HSEsol run on ordered Mo0.5W0.5O3 (P4mm), neutral point defect v_Mo, 32 atoms per supercell finished: largest on-site spin moment = 0.240 Bohr magnetons